DFT results

Q: What does HSE06 give for Cr at the B position (CrB) in cubic BN (charge -2, spin 5/2, about Td symmetry, nucleus: B with 4 N at 1.48 to 1.59 Å, 2.58 Å from the atom with the most spin, mean of 12 alike) (remark: in a test radical the isotropic part was over 25% off the all-electron value)?
A: The principal ¹¹B hyperfine value (smallest in size) is 0.96 MHz, the principal ¹¹B hyperfine value (middle in size) is 1.22 MHz, the principal ¹¹B hyperfine value (largest in size) is 4.46 MHz and the core-polarization part of the isotropic ¹¹B hyperfine coupling is -0.19 MHz.